First-principles data

cubic Pt7Ga (Fm-3m) / r²SCAN / interband ε2 (0.5 eV) 188 / interband ε2 (0.75 eV) 74 / interband ε2 (1 eV) 61 / interband ε2 (1.25 eV) 44 / interband ε2 (1.5 eV) 25 / interband ε2 (2 eV) 21